DFT results

Task: estimate the DFT-r2SCAN result for Cu-site Sb in amorphous Cu50Ta50 (averaged over the different sites) (remark: a learned potential made the glass).
Answer: Bader effective charge of Sb, positive for electron loss -0.62 e, Bader volume of Sb 20.7 Å^3, magnetic moment of Sb 0 μ_B and minimum interatomic distance to Sb 2.51 Å

Task: estimate the DFT-r2SCAN result for antimony diffusing interstitially in iridium silicide (IrSi) [Pnma] (cell setting with b < a < c).
Answer: QB(Sb, TS) from Bader charge analysis 0.54 e, magnetic moment of Sb at the transition state 0 μ_B, relaxation volume at the saddle point 33.4 Å^3, d_min(Sb-Ir) at the TS 2.44 Å and d_min(Sb-Si) at the TS 2.57 Å

Q: What does DFT-r2SCAN give for antimony diffusion via vacancies in ruthenium silicide (RuSi) [Pm-3m] (starting from Sb_Ru + V_Ru, lowest-energy pair with Sb moved to the Si site)?
A: The QB(Sb, TS) from Bader charge analysis is 0.20 e, the magnetic moment of Sb at the transition state is 0 μ_B, the relaxation volume at the saddle point is 17.5 Å^3, the d_min(Sb-Ru) at the TS is 2.64 Å and the d_min(Sb-Si) at the TS is 2.67 Å.